First-principles data

Formula  Case  Method  Remark  Hf-177 isotropic HFCC [MHz]  ¹⁷⁷Hf dipolar HFC A_dip (A∥ = A_iso + 2A_dip) [MHz]
baddeleyite-type HfO2  pair made of a substitutional N impurity at the O site and a substitutional Ca impurity at the Hf site, charge 0, spin 1/2, on the O site with 3 Hf at a mean 2.08 Å, about C1 symmetry, nucleus: Hf with 7 O at 2.07 to 2.24 Å and 1 N at 2.28 Å, 2.28 Å from the atom with the most spin  HSE06  the isotropic part lacks core polarization  -9.36  -0.37